Calculated properties

Compound & Symmetry & Theory & Remark & top zone-centre optical mode [cm-1] \\
\hline
BaHOBr & P6$_{3}$mc & r2SCAN & without LO-TO splitting & 3750 \\